Within DFT (PBEsol), SnAu$_7$ (Fm-3m) is found to have an electron-phonon resistivity at 300 K of 18 micro-ohm cm. AuPt$_3$ (Cmmm) was studied in DFT (PBEsol), where its electron-phonon resistivity at 300 K equals 8 micro-ohm cm. V3CN2 (Amm2) was studied in DFT (PBEsol), where its electron-phonon resistivity at 300 K equals 23 micro-ohm cm. PtZnCaGe$_2$ (I-4m2) was studied in DFT (PBEsol), where its electron-phonon resistivity at 300 K equals 31 micro-ohm cm. AgPt (P6$_3$/mmc) was studied in DFT (PBEsol), where its electron-phonon resistivity at 300 K equals 4 micro-ohm cm. Within DFT (r2SCAN), Pt$_3$Ru (Pm-3m) is found to have an electron-phonon resistivity at 300 K of 11 micro-ohm cm. Within DFT (r2SCAN), AlLa$_2$CaO (P4/mmm) is found to have an electron-phonon resistivity at 300 K of 38 micro-ohm cm. Al$_5$PtMoTi (Pmm2) was studied in DFT (r2SCAN), where its electron-phonon resistivity at 300 K equals 64 micro-ohm cm. Zn$_4$ScCa (F-43m) was studied in DFT (r2SCAN), where its electron-phonon resistivity at 300 K equals 18 micro-ohm cm. Within DFT (r2SCAN), Sr5Mg (P4/mmm) is found to have an electron-phonon resistivity at 300 K of 29 micro-ohm cm. Within DFT (PBEsol), CuNiScMg (F-43m) is found to have an electron-phonon resistivity at 300 K of 12 micro-ohm cm. InLa$_2$Si (Amm2) was studied in DFT (r2SCAN), where its electron-phonon resistivity at 300 K equals 108 micro-ohm cm. Within DFT (r2SCAN), Ta$_2$YGe$_2$ (I4/mmm) is found to have an electron-phonon resistivity at 300 K of 13 micro-ohm cm. VTa$_2$Si$_6$ (C222) was studied in DFT (PBEsol), where its electron-phonon resistivity at 300 K equals 37 micro-ohm cm. Experiment gives unstrained Ir (Fm-3m) a resistivity of 5.3 μΩ cm (293 K). Within DFT (PBEsol), fcc Ir (Fm-3m) (+1.6% biaxial strain in the (111) plane, other dimensions held) is found to have an electron-phonon resistivity at 300 K of 5 micro-ohm cm. MoVAs$_2$ (P-3m1) was studied in DFT (r2SCAN), where its electron-phonon resistivity at 300 K equals 36 micro-ohm cm. ScYGe$_2$ (Amm2) was studied in DFT (r2SCAN), where its electron-phonon resistivity at 300 K equals 28 micro-ohm cm. AuCa$_2$ (I4/mmm) (with the lattice vectors of Ca$_2$Rh) was studied in DFT (PBEsol), where its electron-phonon resistivity at 300 K equals 10 micro-ohm cm. Within DFT (PBEsol), Al$_2$CuNiRu$_2$Ti$_2$ (P-4m2) is found to have an electron-phonon resistivity at 300 K of 22 micro-ohm cm. Within DFT (r2SCAN), ZrYC$_2$ (P4/mmm) (remark: doubtful) is found to have an electron-phonon resistivity at 300 K of 20 micro-ohm cm. Within DFT (r2SCAN), NbHf$_3$CN$_3$ (P3m1) (with the lattice vectors of Hf$_3$ZrCN$_3$) is found to have an electron-phonon resistivity at 300 K of 89 micro-ohm cm. Within DFT (PBEsol), NiZr$_2$Si$_2$ (P4/mbm) is found to have an electron-phonon resistivity at 300 K of 60 micro-ohm cm. Within DFT (r2SCAN), MgCu2B2 (I4/mmm) is found to have an electron-phonon resistivity at 300 K of 16 micro-ohm cm. AlCu$_2$Ni (P4/mmm) was studied in DFT (PBEsol), where its electron-phonon resistivity at 300 K equals 7 micro-ohm cm. Within DFT (r2SCAN), Al$_3$CuNiPt (P3m1) is found to have an electron-phonon resistivity at 300 K of 9 micro-ohm cm. Within DFT (PBEsol), Au2Pd2In (C2/m) is found to have an electron-phonon resistivity at 300 K of 5 micro-ohm cm. In the lab, TiO (phase not stated) shows a resistivity of 170 μΩ cm. Within DFT (PBEsol), TiO (P-62m) (remark: doubtful) is found to have an electron-phonon resistivity at 300 K of 23 micro-ohm cm. YLaMg$_4$ (F-43m) was studied in DFT (PBEsol), where its electron-phonon resistivity at 300 K equals 70 micro-ohm cm. Within DFT (PBEsol), RhNb (P2$_1$/m) is found to have an electron-phonon resistivity at 300 K of 21 micro-ohm cm. Within DFT (PBEsol), RuVGe (P-6m2) is found to have an electron-phonon resistivity at 300 K of 43 micro-ohm cm. Within DFT (r2SCAN), ZnCuSr$_2$ (Amm2) (with the lattice vectors of Sr$_2$IrZn) is found to have an electron-phonon resistivity at 300 K of 21 micro-ohm cm. CuMo$_4$ (I4/m) was studied in DFT (PBEsol), where its electron-phonon resistivity at 300 K equals 39 micro-ohm cm.